Simulation summary

MgSiO3 in C2/m, +3% biaxial strain in the (100) plane / MACE-MPA-0 (machine-learned potential) / E_strain 17.45 meV atom⁻¹ / mean in-plane stress σ_∥ (positive = tensile) 8.670 GPa